Simulation summary

amorphous SiO2 with 4.1 OH per nm², O atom (in ClOP; bonded to P; accepting 2 H bonds from O) of the adsorbed product of the step O-H* + O-POCl2* → (O)2POCl* + HCl (earlier: POCl3 binds at O-H and loses Cl as HCl), coverage 0.69 per nm² by r²SCAN on r²SCAN+rVV10 geometries (remark: one small patch, and a learned potential made the glass; the surface is metastable, as it has a lower form; the product may have lower forms) → Bader atomic charge q(O) in the electronic ground state -1.46 e, Bader atomic charge q(O) in the core-hole final state, hole charge counted -0.81 e, increase in the adsorbate's Bader electron population with the core hole (an overestimate of the charge transfer) 0.21
gas-phase dissociative ionization e⁻ + VCl3(NEt2) → VCl2(NEt2) + Cl⁺ + 2 e⁻ by ωB97M-V//ωB97X-D3(BJ) (remark: not checked against measurements; a structure keeps a stray imaginary mode) → thermochemical threshold at 0 K 16.12 eV
oxidation of the Si-H bond of Si(OSiH$_{3}$)$_{3}$-H by H$_{2}$SO$_{5}$ in aqueous solution, Si(OSiH$_{3}$)$_{3}$-H modelling native SiOx on Si, 3 further explicit waters, etchant at 1 mol/L, its parts already together, multistep oxidation by LC-ωPBE-D3(BJ)/SMD//B3LYP-D4 (remark: this method missed its lab check) → free energy of activation ΔG$_{act}$ (25 °C, max. rise from reactants or any prior minimum) 135.7 kJ mol⁻¹, decadic logarithm of the Eyring–Polanyi rate per bond in s⁻¹ at 25 °C with the pre-formed etchant complex at 1 mol dm⁻³ -11.0
orthorhombic MgZnO$_{2}$ (Pmc2₁) doped with Si at 3.12% of the Zn sites, i.e. 6.6×10²⁰ Si per cm³, ordered alloy, periodic array of neutral dopants, at the undoped r2SCAN lattice, no spin-orbit coupling by LAK on r²SCAN geometries (remark: the same calculation in HSE06 missed its lab check) → calculated Δ(E$_{C}$ − E$_{V}$) of the pristine host with the same density n of jellium-compensated electrons -0.011 eV, optical band gap widening (undoped host, same electron concentration, jellium background) 1.085 eV, optical effective mass m*$_{opt}$ of the dopant-free host with as many extra electrons and a uniform neutralizing background 0.504 m₀, unscreened plasma energy E$_{p}$ of the undoped host with an equal conduction-electron density on a uniform positive background 1.90 eV
Si-for-Ru substitution at the Σ5 (210)[001] symmetric tilt grain boundary in RuAl of CsCl type, substituting for Ru 2.8 Å from the boundary plane, one solute atom per 1.19 nm² by r2SCAN meta-GGA (remark: not checked against measurements) → segregation energy from substitutional solution in the RuAl bulk (negative when the solute is bound) -0.47 eV
θ-alumina in C2/m, Hf incorporated on the Al sublattice complexed with the Al vacancy, in its lowest form at each charge by HSE06 hybrid DFT (remark: the supercell may bias an open shell's anisotropy; not checked against measurements) → change in defect formation energy at -1.5% volumetric strain under hydrostatic deformation, charge state -1, Fermi level at the VBM 143 meV, change in defect formation energy at +1.5% volumetric strain under hydrostatic deformation, charge state -1, Fermi level at the VBM -154 meV, E$_{form}$(ε$_{biax}$ = -2%) − E$_{form}$(ε$_{biax}$ = 0), (001) plane, q = -1, E$_{F}$ = E$_{V}$ -36 meV, E$_{form}$(ε$_{biax}$ = +2%) − E$_{form}$(ε$_{biax}$ = 0), (001) plane, q = -1, E$_{F}$ = E$_{V}$ -28 meV, ΔE$_{f}$ (q = -1, E$_{F}$ = E$_{VBM}$) at -1% strain under uniaxial stress along [100] 85 meV, ΔE$_{f}$ (q = -1, E$_{F}$ = E$_{VBM}$) at +1% strain under uniaxial stress along [100] -86 meV
SnO2 in P42/mnm, cleavage on the (100) plane, rutile-type structure, cut between atomic planes 0.53 Å apart, with O outermost on both sides by r2SCAN meta-GGA (remark: on a k-mesh that may miss the band edges) → calculated band gap at a rigid opening of 0.15 Å 1.66 eV, calculated band gap at a rigid opening of 0.3 Å 1.59 eV, calculated band gap at a rigid opening of 0.45 Å 1.56 eV, calculated band gap at a rigid opening of 0.49 Å 1.56 eV, calculated band gap at a rigid opening of 0.6 Å 1.56 eV, calculated band gap at a rigid opening of 0.8 Å 1.57 eV
MgO in Fm-3m, B on Mg's site next to B on Mg's site, charge -1, spin 1/2, about C2v symmetry, nucleus: Mg with 6 O at 1.91 to 2.14 Å, 4.4 Å from the atom with the most spin, mean of 2 alike by HSE06 hybrid DFT (remark: the isotropic part lacks core polarization) → principal value of A(²⁵Mg) with the lowest magnitude -4.85 MHz, intermediate-magnitude principal value of the ²⁵Mg hyperfine tensor -4.86 MHz, ²⁵Mg principal hyperfine coupling constant of largest magnitude -6.04 MHz
reaction AlCpI* → Al(Cp)* + I* on Al/Cu-terminated η2-CuAl(001) (axes b < c < a) by harmonic transition-state theory on r²SCAN+rVV10//rev-vdW-DF2 (remark: the same calculation in rev-vdW-DF2 missed its lab check on barriers; an adsorbate has partly split) → log10 of the rate constant of the forward reaction in s⁻¹ at 200 °C 6.1, log10 of the rate constant of the forward reaction in s⁻¹ at 300 °C 6.9, log10 of the rate constant of the forward reaction in s⁻¹ at 400 °C 7.5
dimerized (100) face of Si$_{0.5}$Ge$_{0.5}$, each dimer carrying OH on its silicon atom and H on its germanium atom, with the OH groups zigzagging from side to side along the row, C atom (in C8H25HfN4; bonded to 3 H and N; C-N 1.44 Å; one of 6 alike) of reacted Hf(NMe2)4 (turned into C8H25HfN4 (with H from the slab, on O)), coverage 0.82 per nm² by r²SCAN ΔSCF on r²SCAN+rVV10 geometries (remark: not checked against measurements; one random arrangement of the alloy; other products may be lower) → C 1s CLS referenced to C bonded to 3 H and N in free Hf(NMe2)4, average of 8 like atoms -0.67 eV, ΔBE_initial(C 1s) vs. C bonded to 3 H and N in gas-phase Hf(NMe2)4, 8-atom mean 0.31 eV, relaxation part of the C 1s core-level binding-energy shift relative to C with 3 H and N neighbors in isolated gas-phase tetrakis(dimethylamino)hafnium, averaged over 8 such atoms -0.98 eV
reaction Ru(CH2CHCHCH2)(PhEt)* → Ru(CH2CHCCH2)(PhEt)* + H* on Ru(10-15) precovered with 1.2 PhEt per nm², 1.69 nm² cell, PhEt: ethylbenzene by harmonic transition-state theory on r²SCAN+rVV10//rev-vdW-DF2 (remark: the same calculation in rev-vdW-DF2 missed its lab check on clean surfaces' barriers; an adsorbate's ring lies on the surface, and has nearly left its metal; may be too fast, as any rise to the separated fragments isn't counted) → log10 of the rate constant of the forward reaction in s⁻¹ at 200 °C 7.5, log10 of the rate constant of the forward reaction in s⁻¹ at 300 °C 8.5, log10 of the rate constant of the forward reaction in s⁻¹ at 400 °C 9.3
rutile GeO2 in P42/mnm, As on Ge's site next to a vacancy of Ge, charge -2, spin 1/2, about C1 symmetry, nucleus: Ge with 6 O at 1.74 to 1.97 Å, 1.91 Å from the atom with the most spin by PBEsol on HSE06 geometries → ⁷³Ge quadrupolar coupling constant 29.7 MHz, net spin within the atom's Voronoi cell -0.007 electrons
rhombohedral lanthanum aluminate in R$\bar{3}$c, C incorporated on the La sublattice by r²SCAN with HSE06 band edges (remark: this method missed its lab check) → most positive stable charge state 1 e
gaseous RuF6, name: ruthenium hexafluoride by binary-encounter-Bethe (BEB) theory on G0W0 levels//ωB97X-D3(BJ) (remark: not checked against measurements) → electron-impact TICS at 200 eV 10.6 Å², electron-impact TICS at 500 eV 7.14 Å², electron-impact TICS at 1000 eV 4.58 Å²
single Co adatom on the Mo_0.75Ta_0.25 top layer of Mo(110) by transition-state theory on RPBE with r²SCAN+rVV10's prefactor (remark: not checked against measurements; functionals disagree on its spin; the added element's arrangement is assumed) → site-to-site jump frequency per path along the easiest direction at 25 °C 110 s⁻¹, site-to-site jump frequency per path along the easiest direction at 100 °C 14000 s⁻¹, site-to-site jump frequency per path along the easiest direction at 250 °C 3.1e+06 s⁻¹, site-to-site jump frequency per path along the easiest direction at 400 °C 6.4e+07 s⁻¹
amorphous In-Ga oxide (In:Ga = 1:2), O atom (bonded to 3 Ga; 3.69 Å from the defect) at an O vacancy with one H 3.4 Å away (charge +1; as H on metal; the missing O was bonded to 1 In and 3 Ga; the metals nearest to the vacant site are Ga at 1.8 Å, Ga at 2.0 Å, Ga at 2.2 Å, In at 2.7 Å and Ga at 3.3 Å) by r2SCAN meta-GGA (remark: such values missed their lab check; a learned potential made the glass) → ¹⁷O quadrupole coupling C_Q (eQV_zz/h) 5.27 MHz, electric field gradient asymmetry parameter 0.43
antipolar orthorhombic (Pbca) HfO2 with Lu on 6.25% of the cation sites and compensating vacancies on 1.56% of the O sites, clamped to the polar phase's (001) plane at 0% biaxial strain, in its own lowest orientation, one quasi-random Hf30Lu2O63 cell by r²SCAN+rVV10 → average AIM (Bader) charge of Lu 2.20 e, average AIM (Bader) charge of Hf 2.73 e, average AIM (Bader) charge of O -1.37 e
rhombohedral Bi2Se3 in R-3m, interstitial Cu by DD-RSH-CAM (remark: a lower state may be missing; this method missed its lab check) → most positive stable charge state 1 e, lower end of the stable charge-state range 0.00 e
sodium and indium co-doped ZnO, rocksalt phase, at 16.7% and 16.7% of the cation sites, respectively, stress-free, one quasi-random Zn32Na8In8O48 cell by r²SCAN+rVV10 → effective coordination number around Zn 5.7, mean bond length at Zn sites 2.138 angstrom, effective coordination number around In 5.9, mean bond length at In sites 2.170 angstrom, effective coordination number around Na 5.9, mean bond length at Na sites 2.280 angstrom
(0001) surface of β-Si$_{3}$N$_{4}$ covered with NH$_{2}$ (6.0 nm⁻²) and NH (6.0 nm⁻²), reaction Si-N-H* + TaCl5 → Si-N-TaCl4* + HCl (next cycle's ligand exchange; following N-H* + SiCl4 → N-SiCl3* + HCl and then N-SiCl3* + NH3 → N-SiCl2(NH2)* + HCl and then N-SiCl2(NH2)* + NH3 → N-SiCl(NH2)2* + HCl and then N-SiCl(NH2)2* + NH3 → N-Si(NH2)3* + HCl; the grafted Si is bonded to one NH of the surface), 1.50 nm² cell by transition-state theory on rev-vdW-DF2//r²SCAN+rVV10 (remark: r2SCAN+rVV10 missed its lab check on barriers; a higher saddle may lie on the way; the products lie above the transition state) → log10 of the gas-surface reaction rate per available site (s⁻¹) at a reactant partial pressure of 1 Torr and 400 °C 3.4, log10 of the rate constant (s⁻¹) for reaction from the adsorbed state at 100 °C -1.1, log10 of the rate constant (s⁻¹) for reaction from the adsorbed state at 200 °C 1.7, log10 of the rate constant (s⁻¹) for reaction from the adsorbed state at 300 °C 3.5, log10 of the rate constant (s⁻¹) for reaction from the adsorbed state at 400 °C 4.8
h-boron nitride in P6$_{3}$/mmc, Al incorporated on the B sublattice complexed with a N-on-B antisite defect, at the measured lattice, charge 0, atom: N with 2 B at 1.40 to 1.41 Å and 1 Al at 1.75 Å, 1.7 Å from the defect by PBEsol ΔSCF on r²SCAN geometries (remark: such values missed their lab check) → ΔE$_{B}$(N 1s) relative to the perfect crystal -1.23 eV
ferroelectric orthorhombic ZrO$_{2}$ (space group Pca21) with 3.12% of the anion sites occupied by N and 3.12% by H, stress-free, Zr32O60N2H2 cell, lowest unconstrained path found for polarization reversal in 32 formula units by DFT (PBEsol) (remark: not checked against measurements; its saddle is one of uniform reversal) → ΔE$_{sw}$ (switching barrier) 33.6 meV per formula unit
gas-phase dissociative ionization Pd(NH$_{2}$)(hfac) + e⁻ → Pd(NH$_{2}$) + hfac⁺ (rearranged) + 2 e⁻, hfac: hexafluoroacetylacetonato by PBE0-D3(BJ)//ωB97X-D3(BJ) (remark: not checked against measurements) → thermochemical threshold at 0 K 13.21 eV
(0001) face of bare cobalt, ordered monolayer of the thiol C11H22S (R-SH → RS* + ½ H2, R = undec-10-enyl), 5.44 molecules per nm², 2 per cell by rev-vdW-DF2 (remark: not checked against measurements; uncertain by about 0.2 μB) → adsorption-induced change in the spin magnetic moment of the ferromagnetic slab -0.5 μB per molecule